{"compound": "c-Zr₃N₄", "system": "P substituting for N", "method": "HSE", "transition level ε(2+/0) measured from the VBM [eV]": 0.61, "transition level ε(2+/0) measured down from the CBM [eV]": 0.95}
{"compound": "Be₂PN₃", "space_group": "Cmc2₁", "system": "N self-interstitial", "method": "r²SCAN with HSE06 band edges", "transition level ε(2+/+) measured from the VBM [eV]": 1.70, "transition level ε(2+/+) measured down from the CBM [eV]": 4.63, "transition level ε(+/0) measured from the VBM [eV]": 1.74, "transition level ε(+/0) measured down from the CBM [eV]": 4.59, "transition level ε(0/-) measured from the VBM [eV]": 2.65, "transition level ε(0/-) measured down from the CBM [eV]": 3.68}